formula; symmetry; case; functional; remark; formation energy [eV]
tetragonal Mo6PtAl; P-4m2; V_Pt⁰, 32-atom cell, from the pure elements; OFR2; doubtful: it includes the strain energy of another functional's geometry; 3.5
orthorhombic HfTi5Ga6; Immm; Ti_Ga⁰ (next to 4 Ga, 1 Hf and 7 Ti), 36-atom cell, from the pure elements; MACE-MPA-0 (machine-learned potential); -; 1.0
W3Mo2S5Se5; Cm; neutral S-on-Se antisite (site 2 of 5), 30-atom cell, from the pure elements; LDA; doubtful: it includes the strain energy of another functional's geometry; -0.5
rhombohedral Be2Zn3Se5; R3m; V_Se⁰ (site 4 of 5), 40-atom cell, from the pure elements; r²SCAN; -; 5.3
Ti6Ir7Al16; Fm-3m; neutral O interstitial, 29-atom cell, from the pure elements; GGA-PBEsol; doubtful; -5.0
tetragonal CaMg4Ag2; P42/mnm; V_Mg⁰, 28-atom cell, from the pure elements; r²SCAN; -; 1.3
rhombohedral BaAuZnIn; R3m; V_In⁰, 32-atom cell, from the pure elements; SevenNet-l3i5 (machine-learned potential); -; 0.7
triclinic NbSe2ICl; P-1; I_Cl⁰, 30-atom cell, from the pure elements; HSE06+D3(BJ); doubtful: it includes the strain energy of another functional's geometry; 0.6